[r²SCAN] La4MgRu9Rh6As48 in R-3: enthalpy of formation = -0.57 eV/atom
[r²SCAN] Ag2Hg2SiSe3S2 in C2: enthalpy of formation = -0.33 eV/atom
[r²SCAN] FePd6 in C2/m: enthalpy of formation = -0.11 eV/atom
[r²SCAN+rVV10] MgBeTe2 in Pmc21: enthalpy of formation = -0.69 eV/atom
[r²SCAN+rVV10] Sc7Sn2N6 in P63/mmc: enthalpy of formation = -1.87 eV/atom
[r²SCAN] Ga5V4O16(PO4)·H2O in P1: enthalpy of formation = -2.17 eV/atom
[OFR2] TiAg3 in P63/mmc: enthalpy of formation = 0.05 eV/atom
[r²SCAN] Zr6AlGe in Fm-3m: enthalpy of formation = -0.35 eV/atom
[r²SCAN+rVV10] ZnBe2Te3 in Cmc21: enthalpy of formation = -0.48 eV/atom
[r²SCAN+U] La16AgNi7O32 in P-1: enthalpy of formation = -2.98 eV/atom
[r²SCAN] monoclinic WO2: enthalpy of formation = -2.10 eV/atom; vs experiment: formation enthalpy = -137 kcal/mol
[r²SCAN] Hf5TlPbB8 in P3m1: enthalpy of formation = -0.83 eV/atom
[PBE0] Bi2Mg5NiO9 in Aem2: enthalpy of formation = -2.12 eV/atom
[r²SCAN] Co5Ni3Pt7 in Cmmm: enthalpy of formation = -0.12 eV/atom
[r²SCANh] SrCa2PSI in P3m1: enthalpy of formation = -1.89 eV/atom
[r²SCAN] Fe3Pt in P4/mmm: enthalpy of formation = -0.18 eV/atom
[r²SCAN] CsC6 in P6/mmm: enthalpy of formation = -0.07 eV/atom
[r²SCAN] PdAu19Tl9PbAs4P16 in Pm: enthalpy of formation = -0.17 eV/atom
[r²SCAN+rVV10] CaSiTe3 in R-3: enthalpy of formation = -0.66 eV/atom
[r²SCAN] Hf16Zr8Ge7RuO64 in P-42m: enthalpy of formation = -3.25 eV/atom
[optB86b-vdW] Zn2P2S6 in R-3: enthalpy of formation = -0.45 eV/atom
[r²SCAN+rVV10] Mg4In5 in Cmmm: enthalpy of formation = -0.13 eV/atom
[r²SCAN+rVV10] Co2Zr25Br48 in R3m: enthalpy of formation = -1.38 eV/atom
[GGA-PBEsol] NaNd2Co2Si2 in I4/mmm: enthalpy of formation = -0.60 eV/atom